compound	case	theory	remark	result
amorphous In-Ga-Zn oxide (In:Ga:Zn = 1:4:1)	Ga atom (bonded to 4 O at 1.84 to 1.89 Å) (the lower in coupling of 2 such), defect-free, quenched sample 3	HSE06 on r²SCAN geometries	such values missed their lab check; a learned potential made the glass	quadrupole interaction constant C_Q of the ⁷¹Ga nucleus 10.5 MHz
amorphous In-Ga mixed oxide with a molar In-to-Ga ratio of 1:5	Ga atom (bonded to 4 O; 3.79 Å from the defect) at interstitial H (charge -1; as a hydroxyl; nearest metals Ga at 2.3 Å, Ga at 2.6 Å, In at 2.7 Å, Ga at 2.8 Å and Ga at 3.1 Å)	HSE06 on r²SCAN geometries	such values missed their lab check; a learned potential made the glass; metals trap two of the electrons, and in HSE06 such forms are almost never as stable as charge +1	quadrupole interaction constant C_Q of the ⁷¹Ga nucleus 15.7 MHz
amorphous In-Ga mixed oxide with a molar In-to-Ga ratio of 1:2	Ga atom (bonded to 5 O; 1.99 Å from the defect) at an O vacancy with one H 3.4 Å away (charge +1; as H on metal; the missing O was bonded to 1 In and 3 Ga; the metals nearest to the vacant site are Ga at 1.8 Å, Ga at 2.0 Å, Ga at 2.2 Å, In at 2.7 Å and Ga at 3.3 Å)	DFT-r2SCAN	such values missed their lab check; a learned potential made the glass; the sign means little, as η is near 1	quadrupole interaction constant C_Q of the ⁷¹Ga nucleus -25.1 MHz; quadrupolar asymmetry 0.97
amorphous Ga-Zn mixed oxide with a molar Ga-to-Zn ratio of 2:1	Ga atom (bonded to 4 O; 3.07 Å from the defect) at interstitial H (charge +1; as a hydroxyl; nearest metals Ga at 2.5 Å, Ga at 2.6 Å, Ga at 2.7 Å, Zn at 2.9 Å and Ga at 2.9 Å)	HSE06 on r²SCAN geometries	such values missed their lab check; a learned potential made the glass; includes a lasting rearrangement of the glass; the sign means little, as η is near 1	quadrupole interaction constant C_Q of the ⁷¹Ga nucleus 10.1 MHz
amorphous Ga-Zn oxide (Ga:Zn = 5:1)	Ga atom (with a share of the trapped electrons; neighbours O at 1.78, 1.96 and 2.01 Å; nearest metal Ga at 2.38 Å; 3.2 Å from the defect) at interstitial H (charge -1; as a hydroxyl; nearest metals Ga at 2.4 Å, Ga at 2.5 Å, Ga at 2.9 Å, Ga at 3.0 Å and Ga at 3.2 Å)	DFT-r2SCAN	such values missed their lab check; a learned potential made the glass; metals trap two of the electrons; includes a lasting rearrangement of the glass	quadrupole interaction constant C_Q of the ⁷¹Ga nucleus -41.3 MHz; quadrupolar asymmetry 0.32
Ga₂O₃ in the amorphous phase	Ga atom (bonded to 4 O at 1.78 to 1.91 Å), quenched sample no. 5, free of defects	DFT-r2SCAN	such values missed their lab check; a learned potential made the glass; the sign means little, as η is near 1	quadrupole interaction constant C_Q of the ⁷¹Ga nucleus 20.5 MHz; quadrupolar asymmetry 0.91
amorphous Ga-Zn mixed oxide with a molar Ga-to-Zn ratio of 1:1	Ga atom (bonded to 4 O; 3.18 Å from the defect) at an O vacancy holding one H (charge -1; as H on metal; the missing O was bonded to 1 Ga and 3 Zn; nearest metals Zn at 1.7 Å, Zn at 1.9 Å, Ga at 2.2 Å, Zn at 2.6 Å and Ga at 3.2 Å)	DFT-r2SCAN	such values missed their lab check; a learned potential made the glass; metals trap two of the electrons	quadrupole interaction constant C_Q of the ⁷¹Ga nucleus 8.0 MHz; quadrupolar asymmetry 0.79